First-principles data

| compound | symmetry | method | E_form [eV/atom] |
|---|---|---|---|
| ordered Ga0.25Al0.75P0.5As0.5 | Amm2, #38 | DFT-HSE06 | -0.62 |